First-principles data

crystal  system  method  remark  quadrupole coupling C_Q of ¹⁷O [MHz]  field-gradient asymmetry η
InGaZnO₄ in the amorphous phase  O atom (bonded to 2 In and 1 Zn; 3.26 Å from the defect) at interstitial H (charge -1; as a hydroxyl; nearest metals Ga at 2.4 Å, Zn at 2.6 Å, In at 2.8 Å, Ga at 3.1 Å and Zn at 3.3 Å)  DFT-r2SCAN  such values missed their lab check; a learned potential made the glass; metals trap two of the electrons, and in HSE06 such forms are almost never as stable as charge +1; includes a lasting rearrangement of the glass  5.39  0.14